DFT results

* tetragonal MnCo2Fe9 (P4/mmm, No. 123): DFT-PBEsol (remark: doubtful) calculated band gap 0.0 eV